According to ωB97M-V/C-PCM//B3LYP-D4, aqueous-phase scission of the silicon–oxygen bond in Si(OH)₃-OSiH₃ (a molecular model for SiO₂) by the HF₂⁻ ion (1 M etchant, 6 more waters treated explicitly, associative channel) (remark: this method missed its lab check) has a Gibbs free energy of the reactant complex relative to the separated reactants at 25 °C of 4.8 kJ mol⁻¹, a first transition-state free energy referenced to the reactants at infinite separation (silicon–fluorine bond formation, 25 °C) of 60.8 kJ mol⁻¹, a Gibbs free energy of the intermediate (adduct) relative to the separated reactants at 25 °C of 34.8 kJ mol⁻¹, a G(TS2) − G(separated reactants) for Si–O bond breaking with H transfer at 25 °C of 46.0 kJ mol⁻¹ and a ΔG of the product complex vs. separated reactants (25 °C) of 11.6 kJ mol⁻¹.
At the rev-vdW-DF2//r2SCAN+rVV10 level, the reaction GeCl3* → GeCl2* + Cl* (decomposition of an adsorbed fragment; the group's Cl moves to a surface Ge atom that is two bonds from its site, and its Ge atom bonds to a surface Ge atom that is two bonds from its site) at the two atoms of one dimer (Ge-GeCl3 and Ge-Cl) on Ge(001) 2×1 surface without co-adsorbates (surface supercell of 2.56 nm²) (remark: not checked against measurements) shows a reaction energy to the product at the most stable site found of -0.38 eV.
According to r2SCAN on HSE06 geometries, the Mn–Sn complex (MnGa–SnGa) in wurtzite gallium mononitride (charge 0, spin 5/2, about C1 symmetry, nucleus: Mn with 4 N at 2.05 to 2.09 Å, part of the defect and with the most spin) has a net spin within the atom's Voronoi cell of 4.468 electrons.
At the LDA on r2SCAN+rVV10 geometries level, a free-standing (211) film of 2 cation layers cut from antipolar orthorhombic (Pbca) HfO2 (indexed on a 10.0 × 5.2 × 5.0 Å cell, bare) (remark: not checked against measurements; it may have no barrier to the lower form; only metastable) shows a surface energy (mean of both faces) of 1.54 J m⁻², an energy above the bulk monoclinic (P21/c) polymorph of 1106.3 meV per cation and a magnitude of the vacuum-level step across the film of 0.00 eV.
According to transition-state theory on r2SCAN+rVV10, one N2 molecule in Hf₂Si₂O₅N₂ in non-crystalline form (at one cell's bottleneck, in a ring of 4 Hf, 2 Si, 1 N and 5 O atoms, centred 1.08 Å from the nearest atom of the undisturbed glass, closest contact N to O 2.35 Å) (remark: not checked against measurements; a learned potential made the glass; bonds of the glass change; for the intact gas, which may also react with the glass; the barrier is only a lower bound for its path; uncertain by an order of magnitude or more; a real film may be far more permeable) has a log₁₀ gas permeability in mol·m/(m²·s·Pa), that cell, dilute limit, 25 °C of -79.5, a log₁₀ gas permeability in mol·m/(m²·s·Pa), that cell, dilute limit, 200 °C of -55.9, a log₁₀ gas permeability in mol·m/(m²·s·Pa), that cell, dilute limit, 400 °C of -43.9 and a log₁₀ gas permeability in mol·m/(m²·s·Pa), that cell, dilute limit, 900 °C of -31.7.
At the optB88-vdW//rev-vdW-DF2 level, the reaction Ru(dmbd)(CO)3* → Ru(CO)3* + dmbd* on Al-terminated RuAl(100) precovered with 1.2 dmbd per nm² (1.61 nm² cell, dmbd: 2,3-dimethylbutadiene) (remark: the same calculation in rev-vdW-DF2 missed its lab check on clean surfaces' barriers; it binds differently on the clean surface; the clean surface's value is doubtful) shows a change in apparent activation energy relative to the clean surface, both measured from the gas phase of 0.14 eV.
According to RPBE//rev-vdW-DF2, Ta(HCl)NCl₃* → TaNCl₃* + HCl* on the N-terminated ε-TaN(101̄1) surface (remark: a reactant or product has no intact minimum; the top lies below the separated reactants or products) has a forward activation barrier from the adsorbed reactant of -0.05 eV.
According to PBEsol on HSE06 geometries, Ru at an interstitial site (Ruᵢ) in α-aluminum(III) oxide (charge +3, spin 1/2, about C1 symmetry, nucleus: Al with 6 O at 1.85 to 1.99 Å, 3.37 Å from the atom with the most spin, the higher in isotropic coupling's size of 2 such) (remark: the isotropic part lacks core polarization) has an isotropic component of the aluminum-27 hyperfine interaction of 11.5 MHz and an axial part b of the aluminum-27 hyperfine interaction (A∥ = A_iso + 2b) of 1.54 MHz.